First-principles data

compound & space group & system & functional & remark & RI & optical anisotropy Δn & lab value \\
\hline
rock salt RbI & No. 225 & geometry optimized at the r²SCAN+rVV10 level & DFT-PBEsol & on the structure from r²SCAN+rVV10, of the electrons alone, at long wavelengths & 1.69 & 0.000 & refractive index 1.65 (rocksalt, single crystal) \\
wurtzite ZnS & - & r2SCAN-optimized structure & r2SCAN with independent particles and HSE06's gap, at long wavelengths & - & 2.28 & 0.0170 & ZnS (sphalerite, F-43m): refractive index 2.37 (at 589 nm, mineral); ZnS (wurtzite, P63mc): size of the birefringence 0.02 \\
wurtzite CdSe & No. 186 & - & r2SCAN0 & of the electrons alone, at long wavelengths & 2.37 & 0.0120 & refractive index 2.54 (hexagonal, 6mm, at 1150 nm, uniaxial), size of the birefringence 0.019 (single crystal, positive uniaxial) \\
scheelite-type PbWO4 & I41/a & - & DFT-r2SCAN & of the electrons alone, at long wavelengths & 2.14 & 0.0620 & refractive index 2.2 (stolzite, at 589 nm, natural mineral), size of the birefringence 0.08 (stolzite, at 589 nm) \\
BaGa$_2$Ge$_2$O$_8$ & No. 14 & - & r2SCAN0 & of the electrons alone, at long wavelengths & 1.63 & 0.0191 & - \\
Ba3NiTa2O9 & P-3m1 & on the r2SCAN structure & DFT-HSE06 & on the structure from r²SCAN, of the electrons alone, at long wavelengths & 2.08 & 0.0144 & - \\
triphylite (LiFePO$_4$) & - & at the r2SCAN+U geometry & r2SCAN+U with independent particles and r2SCAN+U's gap, at long wavelengths & - & 1.74 & 0.0141 & refractive index 1.7 (triphylite, at 589 nm, greatest principal value), size of the birefringence 0.008 (triphylite) \\
rock-salt NaBr & Fm-3m & - & DFT-r2SCAN & of the electrons alone, at long wavelengths & 1.65 & 0.000 & refractive index 1.64 (single crystal, at 589.3 nm) \\